Simulation summary

[HSE12s] BAl₃N₃P (Amm2, No. 38): calculated band gap = 1.73 eV
[rVV10] Ga₃Al₃TeSe₂S₃ (P31m, No. 157), +2% biaxial strain in the (0001) plane: calculated band gap = 0.74 eV
[PBEsol] Ti2HfSb (P4/mmm): calculated band gap = 0.00 eV
[LDA] TiSi₃Ge₄ (Pm, No. 6): calculated band gap = 0.00 eV
[rev-vdW-DF2] TlTaF₆ (R-3, No. 148): calculated band gap = 5.16 eV
[r²SCAN] ScInN2 (R3m), -0.75% uniaxial strain along [0001]: calculated band gap = 1.62 eV
[r²SCAN] B4N3P (Cm), -1.5% biaxial strain in the (001) plane, other dimensions held: calculated band gap = 0.88 eV
[HSE06] ordered Ga₀.₈Al₀.₂P₀.₂As₀.₈ (R3m, No. 160): calculated band gap = 1.57 eV
[HSE06] ordered Mg₀.₂Hg₀.₈Se₀.₂Te₀.₈ (Imm2, No. 44): calculated band gap = 0.32 eV
[HSE12s] LaYLuAlO6 (R3): calculated band gap = 6.38 eV
[LDA] Pt₂NiCuAl₂ (R3m, No. 160): calculated band gap = 0.00 eV
[HSE06] Ca2AgCd (Fm-3m), on the lattice of Ca2AgIn: calculated band gap = 0.00 eV
[HISS+SOC] Ir₂RhAl₃ (Cmmm, No. 65): calculated band gap = 0.00 eV
[HSEsol] Ta₂Sn (I4/mmm, No. 139): calculated band gap = 0.00 eV
[HSE06] La2S2Se (Immm): calculated band gap = 3.04 eV
[PBEsol] Nb₃IrRu₂ (P4/mmm, No. 123): calculated band gap = 0.00 eV
[HSE12s] ordered CuGaTe₁.₅S₀.₅ (C2, No. 5): calculated band gap = 1.65 eV
[GW (G₀W₀@r2SCAN)] HgInPS (R3m, No. 160): calculated band gap = 0.83 eV
[HLE16] SnGeSi₄ (I-4m2, No. 119): calculated band gap = 1.03 eV
[HSE06] Ti₆Ga₂C (P4/mmm, No. 123), +2% uniaxial strain along [001], other dimensions held: calculated band gap = 0.00 eV
[HSE06] Rh2O3(II)-type In₂O₃: calculated band gap = 2.53 eV [experiment: In2O3 (Ia-3): band gap 2.72 eV (single crystal, indirect, optical absorption)]
[HSE06] Mo2TaVC4 (R-3m), on the lattice of Ti2TaVC4: calculated band gap = 0.00 eV
[GW (G₀W₀@HSE06)] Sr₂PtO₄ (Cmmm, No. 65): calculated band gap = 3.41 eV
[r²SCAN] ordered Ti₀.₅Hf₀.₅Ga₃ (P4/mmm, No. 123): calculated band gap = 0.00 eV
[RS-DDH+SOC] LaAgMo₂O₈ (I-4, No. 82), at 20 GPa: calculated band gap = 3.30 eV
[PBEsol] K2NiF4-type Ca2SiO4 (I4/mmm): calculated band gap = 4.30 eV
[PBE0] tetragonal BaWO₄: calculated band gap = 6.99 eV
[PBEsol+D3(BJ)] ordered Ga₀.₁₂₅Al₀.₈₇₅N (Cmmm, No. 65), +2% biaxial strain in the (001) plane: calculated band gap = 2.88 eV
[HSE03] Bi₄Se₃O₄ (Amm2, No. 38): calculated band gap = 1.08 eV
[HSE06] BaCuO₄ (P-1, No. 2): calculated band gap = 2.31 eV
[DD-r2SCANH] FrSr₂F₅ (I4/mmm, No. 139): calculated band gap = 10.75 eV
[r²SCAN] ordered BaMg₀.₅Cd₁.₅Ge₂ (C222, No. 21): calculated band gap = 0.00 eV